First-principles data

| Compound | Symmetry | Case | Method | Remark | Result |
|---|---|---|---|---|---|
| Si2CN4 | Aea2 | Bi incorporated on the C sublattice | DFT-r2SCAN | the spin is unsure | number of unpaired electrons per defect of charge 0 1; number of unpaired electrons per defect of charge -1 0.0; number of unpaired electrons per defect of charge -2 1; number of unpaired electrons per defect of charge -3 0.0; local magnetic moment on the Bi atom in charge state -2, within its PAW sphere 0.46 Bohr magnetons |
| 3R-MoS2 | R3m | I incorporated on the S sublattice, Wyckoff 3a site, 3-fold coordinated by Mo, mean neighbour distance 2.40 Å | r2SCAN+rVV10 | the spin is unsure | number of unpaired electrons per defect of charge +1 0.0; number of unpaired electrons per defect of charge 0 1; number of unpaired electrons per defect of charge -1 2; local magnetic moment on the I atom in charge state 0, within its PAW sphere 0.05 Bohr magnetons; local magnetic moment on the I atom in charge state -1, within its PAW sphere 0.09 Bohr magnetons |
| zinc blende InSb | - | Ru at an interstitial site | r2SCAN+rVV10 | the spin is unsure; a lower state may be missing; the guest may have taken a host atom's site | number of unpaired electrons per defect of charge +2 0.0 |
| GaAl3P4 | P-43m | Si incorporated on the P sublattice, atomically ordered alloy | DFT-r2SCAN | the spin is unsure | number of unpaired electrons per defect of charge +1 2; number of unpaired electrons per defect of charge 0 1; number of unpaired electrons per defect of charge -1 0.0; local magnetic moment on the Si atom in charge state +1, within its PAW sphere 0.30 Bohr magnetons; local magnetic moment on the Si atom in charge state 0, within its PAW sphere 0.16 Bohr magnetons |
| InAlP2 | P-4m2 | Ag incorporated on the In sublattice | DFT-r2SCAN | the spin is unsure | number of unpaired electrons per defect of charge 0 2; number of unpaired electrons per defect of charge -1 1; number of unpaired electrons per defect of charge -2 0.0; local magnetic moment on the Ag atom in charge state 0, within its PAW sphere 0.23 Bohr magnetons |